- Mg<sub>2</sub>Si (space group Fm-3m), uniaxial strain ∥ [001]: -1.5%: WC E<sub>strained</sub> − E<sub>unstrained</sub> 1.784 meV/atom, uniaxial stress (tension positive) -1.752 GPa